the formation of CO* and adsorbed atomic carbon from CCO* on molybdenum (321) precovered with O at an areal density of 18.9 at./nm² (lateral cell area: 1.11 nm²) was studied in optB88-vdW//rev-vdW-DF2 (remark: the same calculation in rev-vdW-DF2 missed its lab check on clean surfaces' barriers; the surface itself rearranges; the layer rearranges into a higher form than its reference, and a lower one may exist; an adsorbed state may be short-lived; the layer has a lower arrangement that the search missed; counts from the reactant's rearranged layer; may include a further rebuilding of the surface), where its reverse activation barrier from the separately adsorbed products equals 4.00 eV.

Within G0W0@ωB97X-D3(BJ)//ωB97X-D3(BJ), gaseous Ni(CO)(PMe3) (name: carbonyl(trimethylphosphine)nickel) (remark: not checked against measurements) is found to have a binding energy of occupied level 13 (counted from the highest, with levels of like energy grouped) of 18.3 eV, a binding energy of occupied level 14 (counted from the highest, with levels of like energy grouped) of 22.9 eV, a binding energy of occupied level 15 (counted from the highest, with levels of like energy grouped) of 24.8 eV and a binding energy of occupied level 16 (counted from the highest, with levels of like energy grouped) of 33.6 eV.

Within PBEsol on HSE06 geometries, an N dangling bond (backed by two Si) with Se in place of the N (charge 0; 4.2 Å into the amorphous Si3N4 from the interface; nearest its centre are Se at 0.0 Å, Si at 2.1 Å and Si at 2.2 Å) in a stack of SiO2 with an underlying Si3N4 layer (remark: atoms' shifts narrowly missed their lab check; one small model of the interface) is found to have an initial-state Si 2p binding-energy shift caused by the defect (one atom 2.1 Å from the defect's centre) of -0.11 eV, an initial-state Si 2p binding-energy shift caused by the defect (one atom 2.2 Å from the defect's centre) of 0.33 eV, an initial-state N 1s binding-energy shift caused by the defect (one atom 2.7 Å from the defect's centre) of -0.27 eV, an initial-state N 1s binding-energy shift caused by the defect (one atom 2.8 Å from the defect's centre) of -0.12 eV, an initial-state N 1s binding-energy shift caused by the defect (one atom 3.0 Å from the defect's centre, the lower in value of 2 sorts there) of -0.17 eV and an initial-state N 1s binding-energy shift caused by the defect (one atom 3.0 Å from the defect's centre, the higher in value of 2 sorts there) of 0.13 eV.

Within transition-state theory on RPBE with r2SCAN+rVV10's prefactor, a Si monomer on Ag(100) (remark: the same calculation in r2SCAN+rVV10 missed its lab check on barriers; the prefactor is assumed, and may be tenfold off) is found to have a rate per path of exchange with a surface atom (25 °C) of 2.1e+08 s⁻¹, a rate per path of exchange with a surface atom (100 °C) of 1.6e+09 s⁻¹, a rate per path of exchange with a surface atom (250 °C) of 1.6e+10 s⁻¹ and a rate per path of exchange with a surface atom (400 °C) of 6e+10 s⁻¹.

An O atom (bonded to 1 In, 1 Ga and 1 Zn at 1.82 to 2.07 Å) in amorphous In-Ga-Zn oxide (In:Ga:Zn = 1:1:4) (defect-free, quenched sample 5) was studied in LAK on r2SCAN geometries (remark: such values missed their lab check; a learned potential made the glass), where its quadrupole coupling C_Q of ¹⁷O equals 4.55 MHz.

Within transition-state theory on PBEsol with r2SCAN+rVV10's prefactor, a single Al adatom at a B step (with a triangular microfacet), with Ni in every second site of its edge, of Al(111) (remark: the same calculation in r2SCAN+rVV10 missed its lab check on barriers; a lower route may have been missed; the adatom is metastable, as it's lower once it enters or rearranges the surface; the clean slab's structure differs between functionals; the added element's arrangement is assumed) is found to have a rate per path of hopping along the step's foot (25 °C) of 0.51 s⁻¹, a rate per path of hopping along the step's foot (100 °C) of 200 s⁻¹, a rate per path of hopping along the step's foot (250 °C) of 190000 s⁻¹ and a rate per path of hopping along the step's foot (400 °C) of 8.2e+06 s⁻¹.

Ni on the Ti site (NiTi) in rhombohedral TiZrPb2O6 (space group R3m, rhombohedral) was studied in r2SCAN with HSE06 band edges (remark: a charge may not be stable; this method missed its lab check on levels), where its zero phonon line (electron capture at charge -1) equals 2.78 eV, its relaxation energy (electron capture at charge -1) equals 1.02 eV, its mean phonon energy (electron capture at charge -1) equals 69 meV, its classical barrier to nonradiative capture (electron capture at charge -1) equals 0.75 eV and its emission width at 300 K (electron capture at charge -1) equals 0.67 eV.

the transition state of the gas-phase ligand metathesis of SiF3CH3 with Al(CH3)3 yielding SiF2(CH3)2 and Al(CH3)2F (singlet PES) was studied in ωB97X-D3(BJ), where its Al-F distance (forming bond) equals 1.80 Å and its Al-F Mayer bond order (forming bond) equals 0.59.

A C atom (bonded to H, 2 C and Hf) of intact adsorbed HfCp(NMe2)3 on hydroxylated monoclinic HfO2(001), with 7.6 bridging OH per nm² (coverage 0.95 per nm²) was studied in r2SCAN on r2SCAN+rVV10 geometries (remark: partly dissociated, with a bond stretched by over 18%; at best metastable, as a reacted form is lower), where its Bader charge of C (ground state) equals -0.22 e, its Bader charge of C (with the core hole, counting its charge) equals -1.30 e and its adsorbate's gain of Bader electrons with the core hole (which overstates the charge transfer) equals 0.13.

Within rev-vdW-DF2//r2SCAN+rVV10, the reaction O-AlMe(OiPr)* + H2 → O-AlH(OiPr)* + CH4 (co-reactant's ligand exchange; following O-H* + AlMe2(OiPr) → O-AlMe(OiPr)* + CH4; the grafted Al is bonded to one O and one OH of the surface) on α-cristobalite SiO2(101) with 4.9 single silanols per nm² (1.63 nm² cell) (remark: r2SCAN+rVV10 missed its lab check on barriers) is found to have an activation barrier (from the adsorbed state) of 1.92 eV, a transition-state energy (relative to the separated reactants) of 1.86 eV, a reverse barrier (from the adsorbed products) of 2.18 eV and an overall barrier (largest rise from any state to a later one, desorption included) of 1.92 eV.

Within HISS, Ga on As's site near the interface of HfO2 on GaAs(110) (7.3 Å into the GaAs from interface 1, the upper (110) face of GaAs against HfO2, at a site bonded to 4 Ga) (remark: one site in one model; shallow levels aren't counted) is found to have a stable charge with the Fermi level at the VBM of GaAs of 1 e and a stable charge with the Fermi level at the CBM of GaAs of -2 e.

Within binary-encounter-Bethe (BEB) theory on G0W0 levels//ωB97X-D3(BJ), gaseous Si(OMe)3(dmae) (name: (2-dimethylaminoethoxy)trimethoxysilane) (remark: not checked against measurements) is found to have an electron-impact ionization rate coefficient (Maxwellian electrons, kT = 2 eV) of 6.8e-16 m³/s, an electron-impact ionization rate coefficient (Maxwellian electrons, kT = 3 eV) of 5.6e-15 m³/s, an electron-impact ionization rate coefficient (Maxwellian electrons, kT = 5 eV) of 3.8e-14 m³/s and an electron-impact ionization rate coefficient (Maxwellian electrons, kT = 10 eV) of 2.1e-13 m³/s.

Within rev-vdW-DF2, the reaction NiCp(NO)* → Ni(cyclo[CCHCHCHCH])(NO)* + H* on Al/Ni-terminated NiAl(110) precovered with 2.1 CH3CH(CH2)CH3 per nm² (lateral cell area: 0.94 nm²) (remark: this method missed its lab check on clean surfaces' barriers) is found to have an activation barrier from the adsorbed reactant of 1.71 eV, an energy of the transition state relative to the gas-phase reactant of -0.60 eV and an energy of the transition state less that on the clean surface, both relative to the gas of -0.04 eV.

Within ωB97M-V/SMD//B3LYP-D4, the second intermediate in the aqueous oxidation of the Ge-Ge bond of GeH2(OH)-GeH3 (a cluster model of germanium) by H2O2 with HCl (3 further explicit waters, etchant at 1 mol/L, its parts already together, multistep oxidation; at this point: adduct) is found to have a Ge-Ge Wiberg bond order (bond to the leaving group) of 0.97, an intrinsic atomic orbital charge on the central Ge of 0.65 e and an intrinsic atomic orbital charge on the leaving Ge of 0.26 e.

Within r2SCAN+rVV10, w-AlN with 25% of the cation sites occupied by Mg and 25% by Zr (dopants in every other c-plane only) (σ = 0, Al24Mg12Zr12N48 cell, lowest unconstrained +P → −P path found for 48 f.u.) (remark: not checked against measurements) is found to have a switching barrier of 43.6 meV per formula unit.

Within HSE06, oxygen interstitial close to the amorphous Al2O3/amorphous InGaZnO4 interface (1.5 Å into the amorphous InGaZnO4 from interface 2, bonded to 1 In + 2 O at charge +2, bonded to 1 Al + 1 Ga + 1 In + 1 Zn at charge -2) (remark: one site in one model; includes a wider rearrangement of the stack; not converged with the cell's size; its depth differs with its charge; this method missed its lab check) is found to have an effective correlation energy U (charge -1) of -0.90 eV.

Within HSE06, Ge on Al's site next to a vacancy of N in wurtzite AlN (space group P63mc) (charge -3, spin 1/2, about Cs symmetry, nucleus: Ge with 3 Al at 2.34 to 2.37 Å, part of the defect and with the most spin) (remark: the isotropic part lacks core polarization) is found to have an isotropic ⁷³Ge hyperfine coupling a of -370 MHz and an axial ⁷³Ge hyperfine coupling b (A∥ = a + 2b) of -15.5 MHz.

An O atom (neighbours Zn at 2.08 Å (which has 4 O), In at 2.15 Å (6 O), In at 2.18 Å (6 O), In at 2.23 Å (6 O); 2.7 Å from the defect) at an O vacancy (charge +2; the missing O was bonded to 1 Ga and 3 Zn; nearest metals Zn at 2.4 Å, Zn at 2.5 Å, Zn at 2.6 Å, Ga at 2.7 Å and In at 3.1 Å) in a-InGaZnO (In:Ga:Zn = 3:2:1) was studied in r2SCAN with half a core hole (remark: such values missed their lab check; a learned potential made the glass), where its shift of the onset of the O K-edge absorption (relative to the same atom without the defect) equals 0.10 eV and its shift of the centroid of the O K-edge absorption (relative to the same atom without the defect) equals -0.11 eV.

Within HSE06 on r2SCAN geometries, a Zn atom (bonded to 4 O; 3.21 Å from the defect) at an O vacancy with one H 3.5 Å away (charge -1; as H on metal; the missing O was bonded to 3 In and 1 Zn; the metals nearest to the vacant site are Zn at 1.5 Å, Zn at 1.7 Å, Zn at 1.8 Å, Zn at 2.4 Å and Zn at 3.2 Å) in InGaZnO4 in the amorphous phase (remark: such values missed their lab check; a learned potential made the glass; metals trap two of the electrons, and in HSE06 such forms are almost never as stable as charge +1; includes a lasting rearrangement of the glass) is found to have a quadrupole coupling C_Q of ⁶⁷Zn of 21.2 MHz.

The reaction Si-O + NH3 → Si-NH2 + H-O of one molecule with one Si-O bond in amorphous Y2Si2O7 (at one 1.61 Å bond picked for a low transition state, with the attacked Si bonded to 4 O, and the leaving O to 1 Si and 2 Y at angles of 120° and 130° to the bond) was studied in PBE0-D3(BJ) on r2SCAN+rVV10 geometries (remark: a learned potential made the glass), where its calculated gap of the cell at Γ (before the molecule comes) equals 6.71 eV and its calculated gap of the cell at Γ (with the molecule beside it, before it reacts) equals 6.74 eV.

Within RPBE//rev-vdW-DF2, the reaction SiH2I2* → SiH2I* + I* on Si-terminated IrSi(011) (axes b < a < c) precovered with 7.6 Si per nm² (1.57 nm² cell) (remark: not checked against measurements; the surface itself rearranges) is found to have a reaction energy (each species adsorbed separately) of -0.96 eV.

Within B3LYP-D4/C-PCM, aqueous In(OH)2(H2O)-NH2 (before any attack on the bond shown by the dash) is found to have a In-N distance (bond to the leaving group) of 2.239 Å.

Within r²SCAN, an O atom (bonded to 1 In and 3 Zn; 3.45 Å from the defect) at interstitial H (charge -1; as a hydroxyl; nearest metals Zn at 2.5 Å, In at 2.8 Å, In at 3.0 Å, In at 3.1 Å and Zn at 3.2 Å) in a-InGaZnO (In:Ga:Zn = 2:1:2) (remark: such values missed their lab check; a learned potential made the glass; metals trap two of the electrons, and in HSE06 such forms are almost never as stable as charge +1) is found to have a quadrupole coupling C_Q of ¹⁷O of 3.07 MHz and a field-gradient asymmetry η of 0.71.

Within r²SCAN, Sn_Si at the (112)[1-10] symmetric tilt grain boundary in C11b WSi2 (on an Si site in the boundary plane, one solute per 0.82 nm²) (remark: not checked against measurements; the solute relaxes over 1 Å off that site) is found to have a segregation energy from a substitutional site in bulk WSi2 (negative if bound) of -0.94 eV.

the reaction [Pt(C3H2O4)(H2O)2] + C3H2O4²⁻ ⇌ [Pt(C3H2O4)2]²⁻ + 2 H2O in aqueous solution (ligand, in any protonation state: malonate) was studied in r2SCAN-D4/SMD//B3LYP-D4 with 12 explicit outer waters (remark: the same calculation in ωB97M-V/SMD missed its lab check; the method's mean absolute error on like measurements is 2.9 log units), where its log10 of the binding constant at 25 °C equals 5.8.

The Mg_Ru + O_i defect complex in hexagonal Ru (space group P63/mmc, hexagonal) (96-site supercell, pair distance 1.79 Å, no shared host neighbors, O coordinated to 3 Ru) was studied in PBEsol on rescaled r2SCAN geometries (remark: not checked against measurements), where its binding energy (positive if they attract) equals 1.079 eV.

The reaction Ni* + 2 F* + C2H6(g) → Ni vacancy + NiF(C2H5)(g) + HF(g) at a top Ni atom (originally bonded to 5 F) on NiF2 surface with (110) orientation (A = 1.20 nm² per surface cell) was studied in rev-vdW-DF2//r2SCAN+rVV10 (remark: r2SCAN+rVV10 missed its lab check on which materials etch; another spin state is close in energy), where its overall reaction energy per atom removed equals 4.66 eV.

the protonolysis reaction Ti(NH2)Cl3(g) + NH3(g) → Ti(NH2)2Cl2(g) + HCl(g) was studied in ωB97M-V//ωB97X-D3(BJ), where its Eckart tunneling factor at the highest transition state (100 °C) equals 1, its Eckart tunneling factor at the highest transition state (200 °C) equals 1, its Eckart tunneling factor at the highest transition state (300 °C) equals 1 and its Eckart tunneling factor at the highest transition state (400 °C) equals 1.

Y-doped layered hexagonal AlN (8.33% of cation sites, layers held flat) (in-plane lattice fixed to that of wurtzite (0001) at -1% biaxial strain, one Al44Y4N48 special quasirandom structure) was studied in r2SCAN+rVV10 (remark: not checked against measurements), where its energy relative to the wurtzite film equals 484.7 meV per formula unit.

the gas-phase protolysis Cu(acac)2 + (CH3)2NNH2 → Cu(CH3N(CH3)NH)(acac) + Hacac (Hacac: acetylacetone (enol), acac: acetylacetonate) was studied in ωB97X-D3(BJ), where its Cu-O distance (reacting bond in the first reactant) equals 1.92 Å, its Cu-O Mayer bond order (reacting bond in the first reactant) equals 1.16, its Hirshfeld charge on the Cu in the first reactant equals 0.65 e, its H-N distance (reacting bond in the second reactant) equals 1.01 Å and its H-N Mayer bond order (reacting bond in the second reactant) equals 0.99.

The reaction OH* + H* → H2O(g) (recombinative desorption) at an adatom and the nearest rest atom (N-H and In-OH) on otherwise H-covered InN(0001)-2×2 with N adatoms (1.30 nm² cell) was studied in rev-vdW-DF2//r2SCAN+rVV10 (remark: not checked against measurements; a structure isn't fully relaxed), where its reaction energy (to the separated products) equals 2.83 eV and its desorption energy of the gaseous product equals 0.67 eV.

Within DD-RSH-CAM, C on the Al site (CAl) in tetragonal AlGaSb2 (space group P-4m2, tetragonal) (chemically ordered alloy) (remark: this method missed its lab check) is found to have a highest stable charge of 1 e and a lowest stable charge of -1 e.